DFT results

We ran DFT (PBEsol) on Gd2Ni8PbGe in No. 71 and found that its density ρ is 10.15 g/cc, its average nearest-neighbor distance is 2.466 Å, its lattice parameter a is 4.957 Å, its unit-cell parameter b is 8.122 Å, its lattice parameter c is 8.646 Å and its average nearest-neighbor distance at the 8-coordinate Pb site is 2.599 Å.
When UNiP2 in No. 129 is calculated with DFT (PBEsol), the density ρ is 9.733 g/cc, the average nearest-neighbor distance is 2.502 Å, the lattice parameter a is 3.694 Å, the lattice parameter c is 8.967 Å and the average nearest-neighbor distance at the 4-coordinate Ni site is 2.301 Å.
When Ti3Cu4 in I4/mmm is calculated with LDA (VWN), the density of states N(E) averaged over approximately EF ± 0.2 eV is 0.632 states/eV per atom.
When Nb3Pt2 in No. 194 is calculated with r2SCAN meta-GGA, the average volume per atom is 19.3 Å³/atom.
When ordered Ta0.5Nb0.5 in No. 25 is calculated with PET-OMat-S (machine-learned potential), the average volume per atom is 18.3 Å³/atom.
We ran PET-OMat-S (machine-learned potential) on Ga2BP2As in I-4m2 (on the lattice of Al2BP2As) and found that its bulk modulus B0 is 88 GPa.
We ran HSE06 hybrid DFT on CoNi7B4 in No. 35 and found that its magnetic moment is 0.29 Bohr magnetons per atom.
When Ti2Au4Cd3 in P-3m1 is calculated with PET-MAD-S 1.6 (machine-learned potential), the ΔHf is -0.24 eV atom⁻¹.
When a sheet of ScGeBiTe4 is calculated with HSE06 hybrid DFT, the theoretical lowest direct bandgap is 1.277 eV and the orientationally averaged effective hole mass (harmonic average) is 0.391 mₑ.
We ran DFT (PBEsol) on hexagonal Pu2O3 (uniaxial strain ∥ [11-20]: +3.6%, transverse dimensions constant) (remark: doubtful) and found that its density of states N(E) averaged over approximately EF ± 0.2 eV is 1.996 states/eV per atom, its spin polarization near the Fermi level is 100 % and its energy relative to the unstrained structure is 12.36 meV per atom.
We ran PET-OMat-S (machine-learned potential) on TiTaMoIr in No. 216 and found that its VRH shear modulus G is 106.9 GPa, its isotropic Young's modulus in the Voigt–Reuss–Hill (VRH) scheme is 276.9 GPa, its elastic stiffness c11 is 400.9 GPa, its elastic stiffness c12 is 137.4 GPa, its elastic stiffness c44 is 92.89 GPa and its Poisson's ratio (Hill) is 0.295.
When Pd5Zn3 in Cmmm (-3% biaxial strain in the (010) plane) is calculated with r2SCAN meta-GGA, the density of states N(E) averaged over approximately EF ± 0.2 eV is 0.304 states/eV per atom, the energy relative to the unstrained structure is 19.60 meV per atom and the half-trace of the in-plane stress tensor (compression negative) is -7.851 GPa.
When Zn3P2O8 in No. 2 is calculated with DFT (PBEsol), the θD from the mean sound velocity is 433.0 K.
When C9H8BrNO in No. 2 (P = 6 GPa) is calculated with r2SCAN+D3(BJ), the frequency of the lowest Γ-point optical mode (negative values denote imaginary frequencies) is 77.68 1/cm.
We ran DFT (PBEsol) on Cr7Ge in No. 200 and found that its reflectivity at 589 nm is 66.98 %, its 589 nm refractive index is 4.074, its 193 nm refractive index is 1.143 and its 193 nm extinction coefficient is 2.472.
We ran HSE06+D3(BJ) on TaPt2S3Se3 in Cm (+2.4% biaxial strain in the (100) plane) and found that its theoretical VBM–CBM gap is 0.00 eV.